[r2SCAN+rVV10] Br6K2Sn (space group P4/mnc, #128): formation energy = -1.36 eV/atom; vs measured: Br6K2Sn (phase not stated): formation enthalpy = -1218 kJ/mol (298 K)
[r2SCAN+rVV10] AgO3Se (space group P-1, #2): formation energy = -0.52 eV/atom
[DFT-r2SCAN] InNZr3 (space group P4/mbm, #127): formation energy = -0.99 eV/atom
[r2SCAN+rVV10] Br6Fr5K (space group C2/m, #12): formation energy = -1.93 eV/atom
[DFT-r2SCAN] Sb2(SO4)3 (space group R-3): formation energy = -1.36 eV/atom; vs measured: Sb2(SO4)3 (P21/c): formation enthalpy = -574.2 kcal/mol (298 K)
[DFT-r2SCAN] CdMnS2 (space group P3m1): formation energy = -0.95 eV/atom
[r2SCAN+rVV10] C10H12MnN2O8S2 (space group P21/c, #14): formation energy = -0.57 eV/atom
[DFT-r2SCAN] MgPt9V2 (space group P4/mmm, #123): formation energy = -0.58 eV/atom
[r2SCAN+rVV10] Y8Ge3SbTe4 (space group R-3m): formation energy = -1.47 eV/atom
[DFT-r2SCAN] Co2La3Si4 (space group C2/m, #12): formation energy = -0.66 eV/atom
[r2SCAN+rVV10] C14H13BrN2O2S (space group P-1, #2): formation energy = -0.08 eV/atom
[r2SCAN+rVV10] BiPdSr (space group Pnma, #62): formation energy = -0.83 eV/atom
[DFT-r2SCAN] InNb4Ru5 (space group P4/mmm, #123): formation energy = -0.27 eV/atom
[r2SCAN+U] CoCuF6Rb2 (space group Cmmm, #65): formation energy = -2.52 eV/atom
[r2SCAN+U] BaNiO4Sr (space group I4mm, #107): formation energy = -2.12 eV/atom
[r2SCAN+U] CrIrO6Y (space group P-31c, #163): formation energy = -2.17 eV/atom